K2TaNbO6 (Fm-3m, cubic), neutral Nb vacancy, 40-atom cell by r²SCAN -> mean outward displacement of first-shell atoms from the defect site 0.106 Å, greatest distance moved by any host atom 0.111 Å
Cd2HgZnTe4 (P3m1, trigonal), neutral Hg on the Cd site (site 2 of 2), 32-atom cell by r²SCAN -> mean outward displacement of first-shell atoms from the defect site 0.007 Å, greatest distance moved by any host atom 0.020 Å
MgZnO2 (P3m1), neutral Mg vacancy (site 3 of 3), 36-atom cell by PBEsol -> mean outward displacement of first-shell atoms from the defect site 0.240 Å, greatest distance moved by any host atom 0.304 Å
orthorhombic platinum silicide, neutral Si vacancy, 32-atom cell by PBEsol -> mean outward displacement of first-shell atoms from the defect site -0.009 Å, greatest distance moved by any host atom 0.152 Å
In2GaAl3As6 (C2/m, monoclinic), neutral Al vacancy (site 2 of 2), 36-atom cell by r²SCAN -> mean outward displacement of first-shell atoms from the defect site -0.097 Å, greatest distance moved by any host atom 0.776 Å
Ta2NbWC4 (P3m1, trigonal), neutral Ta vacancy (site 1 of 2), 32-atom cell by PBEsol -> mean outward displacement of first-shell atoms from the defect site 0.031 Å, greatest distance moved by any host atom 0.166 Å
PdNi2 (P-3m1, trigonal), neutral Ni vacancy, 27-atom cell by PBE -> mean outward displacement of first-shell atoms from the defect site -0.017 Å, greatest distance moved by any host atom 0.056 Å
CsK3Cl4 (Pm-3m, cubic), neutral Cl vacancy (next to 6 K), 32-atom cell by PBE -> mean outward displacement of first-shell atoms from the defect site 0.084 Å, greatest distance moved by any host atom 0.084 Å
magnesium antimonate (P4_2/mnm, tetragonal), neutral Mg vacancy, 36-atom cell by r²SCAN -> mean outward displacement of first-shell atoms from the defect site 0.060 Å, greatest distance moved by any host atom 0.087 Å
TiMo3S8 (P-6m2), neutral Mo vacancy (site 1 of 2), 36-atom cell by rev-vdW-DF2 -> mean outward displacement of first-shell atoms from the defect site 0.062 Å, greatest distance moved by any host atom 0.144 Å
Sc3Al2N5 (C2/m, monoclinic), neutral Al on the Sc site (site 1 of 2), 30-atom cell by PBEsol -> mean outward displacement of first-shell atoms from the defect site -0.073 Å, greatest distance moved by any host atom 0.089 Å
Mg3ICl5 (P31m, trigonal), neutral Mg on the Cl site (site 1 of 2), 27-atom cell by r²SCAN+D3(BJ) -> mean outward displacement of first-shell atoms from the defect site -0.444 Å, greatest distance moved by any host atom 0.559 Å
CaPbTi2O6 (Pmm2, orthorhombic), neutral O vacancy (site 4 of 4), 30-atom cell by PBEsol -> mean outward displacement of first-shell atoms from the defect site 0.065 Å, greatest distance moved by any host atom 0.188 Å
WMoN2 (P6_3/mmc, hexagonal), neutral Mo on the W site, under +0.75% of biaxial strain in the (0001) plane (on the ordered crystal's own axes), 32-atom cell by PBE -> mean outward displacement of first-shell atoms from the defect site 0.011 Å, greatest distance moved by any host atom 0.012 Å
GeSi11 (P3m1), neutral Si vacancy (site 9 of 11), 36-atom cell by PBE -> mean outward displacement of first-shell atoms from the defect site -0.236 Å, greatest distance moved by any host atom 0.528 Å
AgCuIn2S4 (I-4), neutral In vacancy (site 1 of 2), 32-atom cell by PBE -> mean outward displacement of first-shell atoms from the defect site -0.097 Å, greatest distance moved by any host atom 0.218 Å
HfWO5 (Pmma, orthorhombic), neutral Hf vacancy, 28-atom cell by PBEsol -> mean outward displacement of first-shell atoms from the defect site 0.068 Å, greatest distance moved by any host atom 0.593 Å
CdZn2O3 (P6_3mc, hexagonal), neutral Cd vacancy, 36-atom cell by PBEsol -> mean outward displacement of first-shell atoms from the defect site 0.026 Å, greatest distance moved by any host atom 0.223 Å
Ti3VO8 (Pm), neutral O vacancy (site 6 of 8), 24-atom cell by PBE -> mean outward displacement of first-shell atoms from the defect site 0.197 Å, greatest distance moved by any host atom 0.471 Å
Ta3CN2 (Pmm2, orthorhombic), neutral Ta vacancy (site 3 of 4), 24-atom cell by r²SCAN -> mean outward displacement of first-shell atoms from the defect site 0.140 Å, greatest distance moved by any host atom 0.246 Å
ScAl5N6 (R3, rhombohedral), neutral N vacancy (site 1 of 4), 24-atom cell by LDA -> mean outward displacement of first-shell atoms from the defect site -0.029 Å, greatest distance moved by any host atom 0.090 Å
Si7C (P-43m), neutral C vacancy, 32-atom cell by PBE -> mean outward displacement of first-shell atoms from the defect site 0.133 Å, greatest distance moved by any host atom 0.133 Å
Ni4AuCuSn2 (R-3m, rhombohedral), neutral Ni on the Sn site, 32-atom cell by r²SCAN -> mean outward displacement of first-shell atoms from the defect site -0.066 Å, greatest distance moved by any host atom 0.269 Å
Ni4AgCuSn2 (R-3m, rhombohedral), neutral Cu vacancy, 32-atom cell by PBEsol -> mean outward displacement of first-shell atoms from the defect site 0.020 Å, greatest distance moved by any host atom 0.036 Å